Computed values

- extra O atom at an interstitial site near the amorphous Al2O3/amorphous InGaZn4O7 interface, 0.1 Å into the amorphous Al2O3 from interface 1, bonded to 2 O at charge +2, bonded to 2 Al + 3 Zn at charge -2: HSE06 (remark: one site in one model; a metastable level; the glass itself may hold the carrier; not converged with the cell's size; its depth differs with its charge; this method missed its lab check; includes rebonding) vertical charge transition level above the VBM of amorphous InGaZn4O7 (charge +1 → 0) 2.26 eV, Franck-Condon relaxation energy in charge state 0 after the vertical transition from +1 1.63 eV, mass-weighted distortion ΔQ (+1/0) 21.0 amu^½ Å
- interstitial Cl near the interface of amorphous HfO2 on amorphous InGaZn4O7, 3.2 Å into the amorphous InGaZn4O7 from interface 2, bonded to 3 Hf + 1 In + 1 Zn at charge +3, bonded to 2 Zn at charge -1: HSE06 (remark: one site in one model; a metastable level; this method missed its lab check; includes rebonding) vertical charge transition level above the VBM of amorphous InGaZn4O7 (charge 0 → -1) 3.05 eV, Franck-Condon relaxation energy in charge state -1 after the vertical transition from 0 1.62 eV, mass-weighted distortion ΔQ (0/-1) 13.5 amu^½ Å